According to r2SCAN, CeNi4Si (Cmmm) has a worst-axis ρ_0λ of 15.4 ×10⁻¹⁶ Ω m².